Computed values

Al(CH<sub>3</sub>)<sub>2</sub>F adsorbed on the Al/Ru-terminated RuAl(110) surface was studied in rev-vdW-DF2 (remark: some starts fell apart, so it may be short-lived), where its nearest surface Ru distance from adsorbate Al equals 2.51 Å, its nearest-neighbour distance from adsorbate Al to surface Al equals 2.74 Å, its nearest surface Ru distance from adsorbate C equals 2.32 Å, its nearest surface Al distance from adsorbate F equals 1.97 Å, its longest intra-adsorbate Al-C bond length equals 2.17 Å and its d(Al–F) in the adsorbate equals 1.83 Å.

Within DFT (r2SCAN), interstitial Ru (Ru<sub>i</sub>) diffusion in zinc blende gallium phosphide (path: the lowest for long-range travel, charge 0) (remark: not checked against measurements) is found to have a ΔP<sub>min</sub>, lowest principal value of the transition-state elastic dipole tensor less the orientational average of the ground-state one (P > 0 for expansion) of 1.6 eV, a middle principal value of the elastic dipole difference between the transition state and the orientational average of the ground state, positive for expansion of 5.4 eV and a largest principal value of the saddle-point elastic dipole tensor relative to the orientationally averaged ground-state dipole tensor (positive for lattice expansion) of 6.6 eV.

The recoil ejection of F from the surface of F-exchanged hydroxylated monoclinic HfO<sub>2</sub>(-111) slab with 2.3 terminal and 2.3 bridging OH nm⁻² and 3.1 F nm⁻² in place of OH (outward normal impulse on the fluorine atom, bound to the surface via 2 hafnium neighbors and recessed 1.11 Å from the highest atom, 1.31 nm² simulation cell at 0 K) was studied in r²SCAN molecular dynamics (remark: not checked against measurements; the fragment may still share charge with the slab where its flight was stopped), where its threshold recoil energy E<sub>th</sub> equals 8.27 eV and its E<sub>th</sub>(recoil)/E<sub>removal</sub>(frozen atoms) equals 1.11.

Within DFT (r2SCAN), gadolinium- and fluorine-doped HfO<sub>2</sub> in the nonpolar Pbcn o-phase (12.5% of cation sites and 6.25% of anion sites, respectively) (zero stress, one Hf<sub>28</sub>Gd<sub>4</sub>O<sub>60</sub>F<sub>4</sub> special quasirandom structure (SQS)) (remark: not checked against measurements) is found to have a relative energy (polar Pca2_1 phase = 0) of 29.3 meV per formula unit.

Al at the Σ5 (310)[001] symmetric tilt grain boundary in bcc W (substituting for W, 6.3 solute atoms per nm²) was studied in LAK + Landauer transport (remark: the same calculation in r2SCAN missed its lab check on pure metals' clean boundaries; the solute changed the boundary's structure; may not be converged), where its increase in resistance-area product over the clean boundary equals 1.19 fΩ m², its areal resistance equals 2.48 fΩ m², its R̄ equals 65.5 % and its conductance per area from the Landauer formula equals 0.2642 ×10¹⁵ S/m².

Substitutional Be on the Ti site (BeTi) in tetragonal perovskite lead titanate was studied in hybrid DFT (HSE06) (remark: the host's gap is unsure), where its E(0/-2) - E<sub>VBM</sub> equals 0.53 eV and its E<sub>CBM</sub> - E(0/-2) equals 2.59 eV.

a free-standing (101) slab of tetragonal (P42/nmc) ZrO<sub>2</sub> with 6 cation layers (Miller indices based on a 3.6 × 3.6 × 5.2 Å unit cell, unpassivated, 1 Ca_Zr + 1 V_O per 45 Å² cell, Ca in the first subsurface cation layer) was studied in one-shot HSE06 on r²SCAN+rVV10 orbitals and geometries (remark: the same calculation in r2SCAN+rVV10 missed its lab check; the doped film is only metastable with the dopants in the middle; includes a rearrangement of a face with the dopants in the middle), where its E<sub>seg</sub>(Ca) vs. slab center, negative means segregation is favored equals -0.832 eV per Ca.

the H interstitial at the SiO<sub>2</sub>/Si<sub>0.75</sub>Ge<sub>0.25</sub>(001) interface (Si<sub>0.75</sub>Ge<sub>0.25</sub> strained to Si) (host a-SiO<sub>2</sub>, depth from interface 2: 0.9 Å, bonded neighbors: 1 O at q = +1, 1 Si at q = -1) was studied in TASK (remark: one site in one model; its rebonding leaves an atom further out short of a bond; a lower state of another sort isn't counted; the same calculation in HSE06 missed its lab check), where its effective correlation energy U (negative for negative-U behavior), charge state 0 equals 0.40 eV.

H-decorated O vacancy near the interface of amorphous HfO<sub>2</sub> on amorphous Al<sub>2</sub>O<sub>3</sub> (at a depth of 0.9 Å in amorphous HfO<sub>2</sub> from interface 1) was studied in DFT (r2SCAN) (remark: one site in one model; the passivant doesn't stay bonded at the defect; includes a wider rearrangement of the stack; the same calculation in HSE06 missed its lab check), where its thermodynamic transition level ε(+3/+1) relative to the valence band maximum of amorphous HfO<sub>2</sub> equals 2.35 eV.

Within DD-r²SCAN, Cu on Zn's site in zinc-blende ZnSe [F-43m] (in its lowest form at each charge) (remark: not checked against measurements) is found to have a lowest eigenvalue of the elastic dipole tensor in charge state 0 (positive for lattice expansion) of -3.5 eV, a middle principal value of the elastic dipole tensor P<sub>ij</sub> at q = 0 (positive = expands the crystal) of -0.3 eV and a highest principal component of the elastic dipole tensor, P<sub>max</sub> (charge state 0, positive for expansion of the host) of -0.3 eV.

The B–Sc complex (BC–ScSi) in 4H-silicon carbide (lowest-energy configuration for each charge state) was studied in hybrid DFT (HSE06) (remark: the pair may not be bound; not checked against measurements), where its relaxation volume at charge -2, Fermi level at the top of the valence band equals 14.6 Å^3, its relaxation volume for q = -2, E<sub>F</sub> at the CBM equals 13.9 Å^3, its biaxial strain coefficient of the formation energy ((001) plane, tensile strain positive) in charge state -2, Fermi energy at the valence-band maximum equals -428 meV/% and its rate of change of formation energy with axial tensile strain, stress applied along [100] only, charge -2, electron chemical potential at the valence band maximum equals -169 meV/%.

Within BEEF-vdW on rescaled rev-vdW-DF2 geometries, Pd in place of one Co atom 0.1 Å below the Co/Si-terminated CoSi(100) surface (remark: the same calculation in rev-vdW-DF2 missed its lab check on pure metals) is found to have a solute segregation energy (zero at the corresponding site 4.3 Å deep, negative where this site is more stable) of -1.40 eV.

The NV center (NC–VC) in cubic diamond (carbon) (M<sub>tot</sub> = 0 μ_B at q = +1, M<sub>tot</sub> = 1 μ_B at q = 0) was studied in DFT (r2SCAN) (remark: may be a broken-symmetry spin state; this method missed its lab check), where its E(+1/0) - E<sub>VBM</sub> equals 0.46 eV and its E<sub>CBM</sub> - E(+1/0) equals 3.90 eV.

the gas-phase dissociative electron attachment e⁻ + LaCl2(OEt) → LaCl2 + OEt⁻ was studied in ωB97M-V//ωB97X-D3(BJ) (remark: not checked against measurements), where its thermodynamic energy threshold E<sub>thr</sub> at 0 K equals 3.47 eV.

Within ωB97M-V//ωB97X-D3(BJ), gaseous As(OiPr)2 (name: diisopropoxoarsenic) (remark: not checked against measurements) is found to have an AEA of 1.03 eV.

Within r²SCAN+rVV10 on r²SCAN geometries, (111) cleavage with S replacing Cu atoms at the fracture plane in Cu (copper) [Fm-3m] (18.09 S atoms/nm² (1 per primitive in-plane cell), charge-neutral supercell, cleaved between atomic layers 2.06 Å apart) (remark: not checked against measurements) is found to have a change in rigid work of separation per S atom relative to the pure crystal of -0.69 eV, an ideal cleavage strength (rigid separation, estimated at the opening where the r2SCAN stress peaks) of 11.3 GPa and an estimated change in peak cohesive stress (σ<sub>max</sub> − σ<sub>max</sub>,pure)/σ<sub>max</sub>,pure at the r2SCAN peak-traction opening of -53.0 %.

Within optB88-vdW//rev-vdW-DF2, the reaction H2* → 2 H* on Al/Ir-terminated IrAl(110) precovered with 3.9 Al per nm² (slab area 1.02 × 10⁻¹⁴ cm² per cell) (remark: the same calculation in rev-vdW-DF2 missed its lab check on clean surfaces' barriers; the clean surface's value is doubtful; it binds differently on the clean surface) is found to have a ΔE<sub>TS</sub> relative to the clean surface (gas-phase reference for both) of 1.04 eV.

Substitutional B on the Se site (BSe) in cristobalite-like germanium diselenide [I-42d] was studied in r²SCAN+rVV10 with HSE06 band edges (remark: a further charge may be stable), where its most positive thermodynamically stable charge state equals 0.00 e.

Substitutional Ba on the Al site (BaAl) in Al<sub>8</sub>SbAs<sub>7</sub> [F-43m] (site 16e of an ordered alloy, 4 As neighbours, ⟨d⟩ = 2.48 Å) was studied in hybrid DFT (HSE06), where its nearest-neighbour Ba–As distance, charge state 0 equals 2.95 Å, its off-center displacement of Ba (charge state 0) equals 0.84 Å, its nearest-neighbour Ba–As distance, charge state -1 equals 2.99 Å and its off-center displacement of Ba (charge state -1) equals 0.46 Å.

An O atom (bonded to 2 In and 2 Zn; 3.54 Å from the defect) at an O vacancy with one H 2.2 Å away (charge -1; as H on metal; the missing O was bonded to 3 In and 1 Ga; the metals nearest to the vacant site are Ga at 1.6 Å, In at 2.2 Å, In at 2.5 Å, In at 2.5 Å and Ga at 3.4 Å) in amorphous InGaZnO_x (In/Ga/Zn molar ratio 2/1/2) was studied in LAK on r²SCAN geometries (remark: such values missed their lab check; a learned potential made the glass; it may ionize in a larger cell; metals trap two of the electrons, and in HSE06 such forms are almost never as stable as charge +1; the sign means little, as η is near 1), where its ¹⁷O QCC (C_Q) equals 2.18 MHz.

The etch step (*N)2(*NH)SiF + Cl(g) → (*N)2SiClF + *NH• (Cl• breaking the Si-N back bond (to *NH), from the Si side) on (0001)-oriented β-Si<sub>3</sub>N<sub>4</sub> with a mixed surface termination of F (6.0 per nm²) and NH (6.0 per nm²) (periodic surface cell, 1.50 nm² in area) was studied in r²SCAN+rVV10 (remark: this method missed its lab check on barriers; a higher saddle may lie on the way; a lower path may exist; any barrier to the etchant's arrival is left out; semilocal DFT tends to lower or remove radicals' barriers; the saddle covers only a later part of the step; the saddle may be that of another motion; without the halogen atom's spin-orbit coupling), where its apparent activation barrier relative to the separated reactants equals 3.78 eV.

Au migration by the interstitial mechanism in CuAu-I ordered InGaAs2 [P-4m2] (an ordered alloy, path: the lowest for long-range travel within one plane, charge +1) was studied in DFT (r2SCAN) (remark: a rival form or path lies close; not checked against measurements), where its pressure derivative of the migration barrier, dE_m/dP equals -6.0 Å^3, its strain derivative of the migration barrier for biaxial strain in the (001) plane (tensile positive) equals 50 meV/%, its lowest slope of migration energy versus tensile strain among orientations, uniaxial stress along [100] (tetragonal axes) equals -26 meV/% and its maximum strain derivative of the migration barrier over orientations, for tensile strain under uniaxial stress along [100] of the tetragonal cell equals 75 meV/%.

A surface Ti atom (bonded to H and 5 N; 0.1 Å above the adsorbate-free surface's top heavy atom) beside the adsorbed product of the step N2H4 → NHNH2* + H* (N2H4 dissociates at a bond to H) on pristine TiN(100) (adsorbed at a surface density of 0.86 × 10¹⁴ per cm²) was studied in r²SCAN+rVV10 (remark: the program warned about the relaxation's electronic state; the product may have lower forms), where its bond distance R(Ti–H) equals 1.78 Å, its shortest Ti–N bond equals 2.11 Å and its largest bond length d(Ti–N) equals 2.21 Å.

Within HSE06 on r²SCAN geometries, a Zn atom (bonded to 4 O at 1.90 to 2.21 Å) in Ga-Zn-O in the amorphous phase (Ga:Zn at. ratio 1:2) (defect-free, melt-quenched sample 3) (remark: such values missed their lab check; a learned potential made the glass; the sign means little, as η is near 1) is found to have a ⁶⁷Zn quadrupole coupling C_Q (eQV_zz/h) of -26.6 MHz.